{"compound": "bare Mo(110)", "system": "Mo atom (in Cl3Mo; bonded to 3 Cl, and to 3 Mo of the surface) of the adsorbed product of the step MoCl4* → MoCl3* + Cl* (earlier: MoCl5 dissociates at its bond to Cl), coverage 0.89 per nm²", "method": "r2SCAN ΔSCF on r2SCAN+rVV10 geometries", "remark": "its lab check passed, but had no case like this; the product may have lower forms; less sure for a transition metal in a compound", "binding energy of the Mo 3d5/2 photoemission line (zero at the Fermi level, calibrated using one measured line) [eV]": 227.62, "ΔBE(Mo 3d5/2) vs. the substrate peak [eV]": -0.27, "initial-state contribution to the substrate-referenced molybdenum 3d5/2 binding-energy shift [eV]": -0.04, "core-hole screening contribution to the Mo 3d5/2 BE shift relative to the substrate signal [eV]": -0.23}